{"formula": "FeMn2O6Ta", "sg": "P1, No. 1", "case": "element: Mn", "xc": "PBEsol+U+V", "mean linear-response U [eV]": 6.90, "average intersite interaction V with the ligands from linear-response theory [eV]": 0.94, "d-state share of the valence band edge calculated with PBEsol+U+V [%]": 35}
{"formula": "indium(II) selenide", "sg": "I4/mmm, No. 139", "xc": "r2SCAN", "formation energy from the elements [eV/atom]": -0.61, "lab value": "InSe (phase not stated): formation enthalpy = -28.2 kcal/mol (298 K, combustion calorimetry)"}
{"formula": "InS", "sg": "Pnnm", "xc": "r2SCAN", "theoretical density [g cm⁻³]": 4.91, "signed distance to the hull of all other phases (positive above) [meV/atom]": -37, "cohesive energy [eV/atom]": 3.38, "lab value": "density = 5.18 g/cm³"}
{"formula": "CaF7Ir", "sg": "C2/m, No. 12", "xc": "PBE", "total magnetic moment per atom [μB per atom]": 0.00}
{"formula": "Ir3Si2Th", "sg": "P6/mmm, No. 191", "xc": "r2SCAN", "formation energy from the elements [eV/atom]": -0.86}
{"formula": "Gd2Co2GeC", "sg": "Immm", "xc": "r2SCAN", "remark": "the magnetic order is undecided", "maximum on-site magnetic moment [μB]": 7.03, "magnetization [T]": 0.00, "modulus of the electron spin polarization P(E_F) [%]": 0.0, "energy of the lowest non-ferromagnetic order relative to the ferromagnetic state [meV per magnetic atom]": -2}
{"formula": "hafnium germanate", "sg": "I41/a, No. 88", "xc": "r2SCAN", "formation energy from the elements [eV/atom]": -2.83}
{"formula": "CrPd3S4", "sg": "P42/m, No. 84", "xc": "r2SCAN", "cell volume per atom [A^3/atom]": 17.7}
{"formula": "HfTi2Cr3Ge3", "sg": "Pnma", "xc": "PBEsol+DMFT at 600 K with a fixed double counting", "magnetic-ion PDOS normalized to the total DOS at the poorer DMFT gap edge (0 when the gap is absent or determined by a wide band) [%]": 0.0}
{"formula": "RbSbSe3", "sg": "C2/m, No. 12", "xc": "optB86b-vdW", "theoretical density [g cm⁻³]": 4.03, "signed distance to the hull of all other phases (positive above) [meV/atom]": 128}
{"formula": "diniobium trioxide", "sg": "C2/c, No. 15", "xc": "r2SCAN", "theoretical density [g cm⁻³]": 6.69, "cohesive energy [eV/atom]": 6.68, "DOS at E_F [per eV per atom]": 0.37}
{"formula": "Co9H", "sg": "C2/m", "xc": "r2SCAN", "total magnetic moment per atom [μB per atom]": 1.59}